Computed values

low-density a-InGaZnO4 (ρ = 5.53 g/cm³), O atom (bonded to 2 In and 1 Ga; 3.23 Å from the defect) at an O vacancy holding one H (charge +1; as H on metal; the missing O was bonded to 1 In, 1 Ga and 1 Zn; nearest metals Ga at 1.7 Å, Zn at 2.0 Å, In at 2.3 Å, Ga at 2.8 Å and Ga at 3.3 Å) | DFT-r2SCAN (remark: not checked against measurements; a learned potential made the glass; includes a lasting rearrangement of the glass; without the cell's charged background, about 0.2 eV higher per unit of positive charge; with the core hole its sign may differ) | initial-state O 1s binding-energy shift (relative to its element's mean in the defect-free film): 0.50 eV | initial-state O 1s binding-energy shift (relative to the same atom without the defect): 0.32 eV